Simulation summary

Compound; Symmetry; Case; Theory; Remark; Result; measured
Cu2HgSnSeTe3; Cm; -; r2SCAN meta-GGA; -; "cell length a 8.712 angstrom; lattice constant b 8.720 angstrom; c lattice constant 7.448 angstrom"; -
ordered In0.625Ga0.375N; Pm; -; HSE06 hybrid DFT; -; "cell length a 5.916 angstrom; lattice constant b 3.393 angstrom; c lattice constant 11.02 angstrom"; -
ReSeTe; -; two-dimensional (2D) nanosheet; HSE06 hybrid DFT; -; "cell length a 6.796 angstrom; lattice constant b 6.991 angstrom; out-of-plane distance between the outermost atoms 3.743 angstrom"; -
tetragonal copper cadmium germanium selenide; -; manganese at the cadmium position (Mn(Cd)), 1 in 4; r2SCAN meta-GGA; -; "cell length a 5.752 angstrom; c lattice constant 11.07 angstrom; mean distance between the dopant and its 4 nearest neighbours 2.566 angstrom; change in average atomic volume -0.843 %"; -
Ag2CuSiS4; I-4; Sb substituting for Cu, 1 in 4; GGA-PBEsol; -; "cell length a 5.548 angstrom; c lattice constant 10.53 angstrom; mean distance between the dopant and its 4 nearest neighbours 2.605 angstrom; change in average atomic volume 3.954 %"; -
VNiP; P-62m; As substituting for P (3-fold site), 1 in 9; r2SCAN meta-GGA; -; "cell length a 5.824 angstrom; c lattice constant 3.554 angstrom; mean distance between the dopant and its 3 nearest neighbours 2.268 angstrom; change in average atomic volume 1.250 %"; -
ordered Mg0.25Cd0.75S0.75Se0.25; P3m1; -; HSE06 hybrid DFT; -; "cell length a 4.177 angstrom; c lattice constant 13.59 angstrom; calculated density 4.342 g/cm³; avg. NN distance rNN 2.543 angstrom; separation of the closest pair of atoms 2.504 angstrom"; -
InGa4AlN6; R3; -; HSE06 hybrid DFT; -; "cell length a 5.593 angstrom; c lattice constant 15.68 angstrom"; -
Cu3AsS4; Pmn2_1; zinc at the arsenic position (Zn(As)), 1 in 4; r2SCAN meta-GGA; -; "cell length a 7.354 angstrom; lattice constant b 6.389 angstrom; c lattice constant 6.148 angstrom; mean distance between the dopant and its 4 nearest neighbours 2.301 angstrom; change in average atomic volume -0.227 %"; -
AgAuS2; P-1; zinc at the silver position (Zn(Ag)), 1 in 9; r2SCAN meta-GGA; -; "cell length a 3.542 angstrom; lattice constant b 4.238 angstrom; c lattice constant 6.458 angstrom; mean distance between the dopant and its 2 nearest neighbours 2.253 angstrom; change in average atomic volume -1.629 %"; -
BZO; I4/mcm; germanium at the oxygen position (Ge(O)) (4-fold site), 1 in 24; HSE06 hybrid DFT; -; "cell length a 6.040 angstrom; c lattice constant 8.394 angstrom; mean distance between the dopant and its 2 nearest neighbours 2.527 angstrom; change in average atomic volume 3.916 %"; -
Na2PbGeSe4; Cm; -; r2SCAN meta-GGA; -; "cell length a 7.600 angstrom; lattice constant b 10.34 angstrom; c lattice constant 6.258 angstrom"; -
Cd8Se5Te3; Pm; Cl substituting for Se (site 1 of 5), 1 in 10; r2SCAN meta-GGA; -; "cell length a 7.319 angstrom; lattice constant b 4.481 angstrom; c lattice constant 15.40 angstrom; mean distance between the dopant and its 4 nearest neighbours 2.825 angstrom; change in average atomic volume 1.386 %"; -
ordered Zr0.75Ti0.25As; P3m1; -; r2SCAN meta-GGA; -; "cell length a 3.787 angstrom; c lattice constant 12.68 angstrom; calculated density 6.551 g/cm³; avg. NN distance rNN 2.658 angstrom; separation of the closest pair of atoms 2.550 angstrom"; -
La2Cu4AlSn3; C222; -; r2SCAN meta-GGA; -; "cell length a 6.204 angstrom; lattice constant b 6.207 angstrom; c lattice constant 10.73 angstrom"; -
antifluorite lithium sulphide; Fm-3m; -; r2SCAN meta-GGA; -; "cell length a 5.683 angstrom; calculated density 1.662 g/cm³; avg. NN distance rNN 2.461 angstrom; separation of the closest pair of atoms 2.461 angstrom"; a = 5.71 Å (fluorite, X-ray diffraction), density = 1.64 g/cm³
palladium ditelluride; P-3m1; -; r2SCAN meta-GGA; -; "cell length a 4.070 angstrom; c lattice constant 5.222 angstrom"; a = 4.037, c = 5.132 Å (merenskyite)
ordered Ga0.4Al0.6; R-3m; tin at the aluminum position (Sn(Al)) (next to 6 Al and 6 Ga), 1 in 21; r2SCAN meta-GGA; -; "cell length a 2.910 angstrom; c lattice constant 34.34 angstrom; mean distance between the dopant and its 12 nearest neighbours 2.976 angstrom; change in average atomic volume 2.551 %"; -
Fe5Si3; P6_3/mcm; molybdenum at the silicon position (Mo(Si)), 1 in 12; r2SCAN meta-GGA; doubtful; "cell length a 6.745 angstrom; c lattice constant 4.675 angstrom; mean distance between the dopant and its 11 nearest neighbours 2.521 angstrom; change in average atomic volume 1.683 %"; -
CoNi3CuAl5; P4mm; zinc at the nickel position (Zn(Ni)) (site 1 of 3), 1 in 12; GGA-PBEsol; -; "cell length a 2.863 angstrom; c lattice constant 14.61 angstrom; mean distance between the dopant and its 8 nearest neighbours 2.567 angstrom; change in average atomic volume 1.006 %"; -
alpha-germanium(IV) nitride; -; chromium at the germanium position (Cr(Ge)) (site 2 of 2), 1 in 12; r2SCAN meta-GGA; -; "cell length a 8.232 angstrom; c lattice constant 5.940 angstrom; mean distance between the dopant and its 4 nearest neighbours 1.840 angstrom; change in average atomic volume 0.354 %"; -
In2GaN3; Cc; -; r2SCAN meta-GGA; -; "cell length a 10.28 angstrom; lattice constant b 5.941 angstrom; c lattice constant 6.468 angstrom"; -
Ta2Cu3; I4/mmm; -; r2SCAN meta-GGA; -; "cell length a 2.768 angstrom; c lattice constant 18.49 angstrom"; -
Nb2PN; P6_3/mmc; -; GGA-PBEsol; -; "cell length a 3.237 angstrom; c lattice constant 11.52 angstrom"; -